DFT results

ωB97M-V//ωB97X-D3(BJ) predicts that the gas-phase reaction e + TiCl(OH) → Ti(OH) + Cl⁺ + 2e (remark: not checked against measurements; a ground state's spin is unsure) has a thermochemical threshold energy at 0 K of 18.18 eV.
B2GP-PLYP-D3(BJ)//ωB97X-D3(BJ) predicts that the gas-phase dissociative ionization e⁻ + GaMe(NMe2)2 → GaMe(NMe2) + NMe2⁺ + 2 e⁻ (remark: not checked against measurements; a ground state's spin is unsure; the ion is taken intact, though it has a lower isomer) has a thermochemical threshold energy at 0 K of 12.05 eV.
ωB97M-V//ωB97X-D3(BJ) gives the gas-phase dissociative electron attachment e⁻ + InCl(NEtMe) → InCl + NEtMe⁻ (remark: not checked against measurements) a thermochemical threshold energy at 0 K of -0.06 eV.
r²SCAN-D4//ωB97X-D3(BJ) gives the reaction LaOCl(g) + e⁻ → LaO⁻(g) + Cl(g) (remark: not checked against measurements) a thermochemical threshold energy at 0 K of 4.19 eV.
ωB97M-V//ωB97X-D3(BJ) gives the gas-phase dissociative electron attachment e⁻ + SiH(NEt2) → Si(NEt2) + H⁻ (remark: not checked against measurements) a thermochemical threshold energy at 0 K of 2.51 eV.
CCSD(T)//ωB97X-D3(BJ) gives the formation of the PbF⁺/F⁻ ion pair in electron collisions with free PbF₂ molecules (remark: not checked against measurements) a thermochemical threshold energy at 0 K of 8.63 eV.
CCSD(T)//ωB97X-D3(BJ) predicts that the gas-phase dissociative electron attachment e⁻ + V(O)H → VO⁻ + H (remark: not checked against measurements; some of this molecule's thresholds have a large triples correction; spin-contaminated) has a thermochemical threshold energy at 0 K of 1.31 eV.
r²SCAN-D4//ωB97X-D3(BJ) gives the gas-phase dissociative ionization e⁻ + Sn(vinyl)2 → Sn(vinyl)⁺ + C2H3 + 2 e⁻ (remark: not checked against measurements) a thermochemical threshold energy at 0 K of 9.40 eV.
CCSD(T)//ωB97X-D3(BJ) predicts that the gas-phase dissociative electron attachment e⁻ + RhF2(OH) → RhF2 + OH⁻ (remark: not checked against measurements) has a thermochemical threshold energy at 0 K of 0.27 eV.
B2GP-PLYP-D3(BJ)//ωB97X-D3(BJ) gives the reaction POBr₂(g) + e⁻ → PBr₂⁻(g) + O(g) (remark: not checked against measurements) a thermochemical threshold energy at 0 K of 3.05 eV.
PBE0-D3(BJ)//ωB97X-D3(BJ) gives the gas-phase dissociative electron attachment e⁻ + CaO → Ca + O⁻ (remark: not checked against measurements) a thermochemical threshold energy at 0 K of 2.71 eV.
B2GP-PLYP-D3(BJ)//ωB97X-D3(BJ) gives the gas-phase dissociative ionization e⁻ + CoMe(CO)3 → CoMe(CO)2⁺ + CO + 2 e⁻ (remark: not checked against measurements; the double hybrid and the other functionals disagree; a ground state's spin is unsure; spin-contaminated) a thermochemical threshold energy at 0 K of 9.96 eV.
PBE0-D3(BJ)//ωB97X-D3(BJ) predicts that the gas-phase reaction e + ZrCl₃(OSiH₃) → ZrCl₂(OSiH₃) + Cl⁺ + 2e (remark: not checked against measurements) has a thermochemical threshold energy at 0 K of 17.93 eV.
ωB97M-V//ωB97X-D3(BJ) predicts that the reaction SiF₃(SH)(g) + e⁻ → SiF₃⁺(g) + SH(g) + 2e⁻ (remark: not checked against measurements) has a thermochemical threshold energy at 0 K of 13.20 eV.
ωB97M-V//ωB97X-D3(BJ) predicts that the gas-phase dissociative ionization e⁻ + MeCHO → CH2CHO + H⁺ + 2 e⁻ (parent molecule: acetaldehyde) has a thermochemical threshold energy at 0 K of 17.48 eV.
r²SCAN-D4//ωB97X-D3(BJ) predicts that the gas-phase ion-pair formation e⁻ + CuCp(OH2) → CuCp⁻ + H2O⁺ + e⁻ (remark: not checked against measurements; a structure keeps a stray imaginary mode) has a thermochemical threshold energy at 0 K of 12.33 eV.